First-principles data

We ran r2SCAN on NiAs-type CrSb in P6<sub>3</sub>/mmc, No. 194 (antiferromagnetic order between adjacent (0001) planes) (remark: doubtful) and found that its average DOS within approximately ±0.2 eV of the Fermi level is 0.352 states/eV per atom and its mean Fermi velocity ⟨v<sub>F</sub>⟩ is 3.461 10⁵ m/s.
When InAlB2N4 in P-6m2 (on the lattice of GaAlB2N4) is calculated with rev-vdW-DF2 (remark: doubtful), the average DOS within approximately ±0.2 eV of the Fermi level is 0.152 states/eV per atom.
When GaB<sub>2</sub>PAs<sub>2</sub> in P3m1, No. 156 is calculated with MACE-MPA-0 (machine-learned potential), the Voigt–Reuss–Hill shear modulus is 50.07 GPa, the Young's modulus (Voigt–Reuss–Hill average) is 128.6 GPa, the C<sub>11</sub> is 167.3 GPa, the C<sub>12</sub> is 57.12 GPa, the C<sub>13</sub> is 58.92 GPa and the C<sub>33</sub> is 212.1 GPa.
When AgTe in F-43m is calculated with PBEsol, the theoretical band gap is 0.00 eV. Experimentally, AgTe (orthorhombic, Pnma) has a band gap of 0.73 eV.
We ran PET-OMAD-S+D3(BJ) (machine-learned potential) on MoSTe in R3m, No. 160 ((0001) in-plane biaxial strain of +1.5%) and found that its volume per atom is 19.6 Å³ per atom.
We ran PBE0@PBE on SnMgO<sub>2</sub> (tin magnesium oxide) in P4mm, No. 99 and found that its theoretical lowest direct band-gap energy E<sub>dir</sub> is 3.600 eV.
We ran PBE+D3(BJ) on W<sub>3</sub>NbS<sub>8</sub> (tungsten niobium sulfide) in P-6m2, No. 187 (under biaxial strain of +3% in the (0001) plane, other dimensions fixed) (remark: doubtful) and found that its average DOS within approximately ±0.4 eV of the Fermi level is 0.191 states/eV per atom.
We ran SevenNet-l3i5+D3(BJ) (machine-learned potential) on InGa2Sb3 in P63mc and found that its C<sub>44</sub> is 12.05 GPa, its isotropic Poisson ratio (VRH) is 0.333, its hardness (Vickers, empirical estimate) is 2.155 GPa, its polycrystalline longitudinal sound velocity is 3.187 km/s, its transverse acoustic velocity v<sub>T</sub> in polycrystalline form is 1.595 km/s and its elastic-constant Debye temperature T<sub>D</sub> is 170.4 K.
We ran PBEsol on In in Im-3m, No. 229 and found that its average DOS within approximately ±0.2 eV of the Fermi level is 0.457 states/eV per atom, its mean Fermi velocity ⟨v<sub>F</sub>⟩ is 15.26 10⁵ m/s, its C<sub>11</sub> is 41.71 GPa, its C<sub>12</sub> is 44.32 GPa and its C<sub>44</sub> is 11.06 GPa.
When SrTi2B2O7 in R32 (-1.5% uniaxial strain along [11-20]) is calculated with PET-OMat-S (machine-learned potential), the strain energy per atom is 0.751 meV/atom and the tension-positive uniaxial stress is -0.946 GPa.
We ran PBE+U on the Gd-Pt-Ga compound GdPtGa in Pnma, No. 62 and found that its a is 7.024 Å, its b-axis lattice constant is 4.461 Å and its c lattice constant is 7.767 Å.
We ran MACE-MPA-0+D3(BJ) (machine-learned potential) on LiAsO<sub>2</sub> in P4mm, No. 99 (remark: doubtful: it relaxed to a cell whose proportions differ from the given one's by over 8%) and found that its C<sub>11</sub> is 66.40 GPa, its C<sub>12</sub> is 131.5 GPa, its C<sub>13</sub> is 16.86 GPa, its C<sub>33</sub> is 36.24 GPa and its C<sub>44</sub> is -10.16 GPa.